Calculated properties

formula & symmetry & theory & remark & energy of formation [eV/atom] & experiment \\
\hline
magnesium zinc sulfide (Mg$_2$ZnS$_3$) & P-3m1, no. 164 & PBE & - & -1.11 & - \\
51R-SiC & R3m & PBE & doubtful: it includes the strain energy of another functional's geometry & -0.25 & SiC (β, cubic, F-43m): formation enthalpy = -65.3 kJ/mol (298 K) \\
BiGaSe$_2$Te & R3m, no. 160 & r2SCAN+D3(BJ) & - & -0.35 & - \\
tungsten ditelluride (WTe$_2$) & Pa-3, no. 205 & rVV10 & - & 0.47 & WTe2 (Pmn21): formation enthalpy = -38 kJ/mol (single crystal, 298.15 K, fluorine combustion calorimetry) \\
BCaGeN & P4/nmm, no. 129 & vdW-DF-cx & doubtful: it includes the strain energy of another functional's geometry & -0.59 & - \\
indium gallium aluminum phosphide (In$_2$GaAl$_2$P$_5$) & R3m, no. 160 & PET-OMat-S (machine-learned potential) & - & -0.40 & - \\
AgInCl2 & R-3m & PBEsol & - & -0.58 & - \\
Ir-Ag-Cu-Al compound Ir$_3$AgCu$_4$Al$_8$ & Cm, no. 8 & PBE & - & -0.35 & - \\
hafnium niobium nitride (HfNbN$_2$) & P-6m2, no. 187 & PET-OMat-S (machine-learned potential) & - & -1.42 & - \\
lithium silver hydride (Li$_2$AgH$_3$) & C2/m, no. 12 & BLYP & - & -0.23 & - \\
Au-Cd compound Au$_4$Cd & R-3m, no. 166 & RPBE & - & -0.03 & - \\
indium gallium aluminum arsenide (In$_2$Ga$_2$Al$_3$As$_7$) & I-4m2, no. 119 & PBEsol & - & -0.32 & - \\
hafnium titanium tantalum oxide (HfTi$_2$TaO$_8$) & Pm, no. 6 & r²SCAN & - & -3.32 & - \\
GeO$_2$Zn & P3m1, no. 156 & PBE & - & -1.04 & - \\
PbPtSeTe & P4/mmm, no. 123 & r2SCAN+SOC & - & -0.08 & - \\
iridium nickel silicide (IrNiSi$_4$) & R-3m, no. 166 & PBEsol & - & -0.51 & - \\